DFT results

Compound	Space group	Functional	Remark	ΔH_mix relative to HfO₂ (Pca21) and ZrO₂ (Pca21) [meV/atom]
Hf3ZrO8	P1	AM05	doubtful: it includes the strain energy of another functional's geometry	0.108